DFT results

a-In–Ga–Zn–O with cation ratio In:Ga:Zn = 3:1:2, Ga atom (bonded to 5 O; 3.23 Å from the defect) at an O vacancy with one H 3.6 Å away (charge -1; as H on metal; the missing O was bonded to 3 In and 1 Ga; the metals nearest to the vacant site are Zn at 1.5 Å, Ga at 1.6 Å, In at 2.5 Å, Zn at 2.8 Å and Zn at 3.5 Å)
functional: DFT-r2SCAN
remark: such values missed their lab check; a learned potential made the glass; it may ionize in a larger cell; metals trap two of the electrons, and in HSE06 such forms are almost never as stable as charge +1
⁷¹Ga quadrupolar coupling constant C_Q: 25.6 MHz
asymmetry parameter η of the electric field gradient tensor: 0.36